Simulation summary

Within HSE06@PBE, K₂HI (P4/mmm, no. 123) (pressure: 1 GPa) is found to have a calculated direct band gap of 3.867 eV.
Measurements on PbTe (Fm-3m) find a smallest direct gap of 0.32 eV (rocksalt, 300 K). Within GW (G₀W₀@PBE), rock-salt PbTe is found to have a calculated direct band gap of 0.904 eV.
B₂S₂Te (I4₁md, no. 109) (uniaxial strain ∥ [110]: -3.6%) was studied in hybrid DFT (HSE06), where its calculated direct band gap equals 2.492 eV.
Within DFT-PBE, NiK₂F₆ (Fm-3m, no. 225) (fixed Rb₂NiF₆ cell) is found to have a calculated direct band gap of 1.726 eV.
In experiments on unstrained NbLiO3 (R3c), the smallest direct gap is 4.3 eV (single crystal, 298 K, direct transition). paraelectric NbLiO₃ (-3% biaxial strain parallel to (0001)) was studied in WC, where its calculated direct band gap equals 2.659 eV.
A 2D slab of GeSb₂SeTe₃ was studied in HSE06@PBE, where its calculated direct band gap equals 0.798 eV.
W3MoSe8 (Pmm2) (+1.5% uniaxial strain along [010]) was studied in HSE06@PBE, where its calculated direct band gap equals 1.498 eV.
Within rev-vdW-DF2, WO2F2 (Pmc21) (-2% biaxial strain in the (100) plane) is found to have a calculated direct band gap of 2.760 eV.
Within hybrid DFT (HSE06), HfSSe (P3m1, no. 156) (under biaxial strain of +1.5% in the (0001) plane, other dimensions fixed) is found to have a calculated direct band gap of 2.413 eV.
CuSbPCl (P3m1, no. 156) was studied in r2SCAN+D3(BJ), where its calculated direct band gap equals 0.932 eV.
Within HSE06@PBE, PbPSe₃ (P2₁/c, no. 14) is found to have a calculated direct band gap of 2.551 eV.
GeSn5N8 (Pm) (+4.5% shear strain between [001] and [010]) was studied in PBE+D3(BJ), where its calculated direct band gap equals 0.199 eV.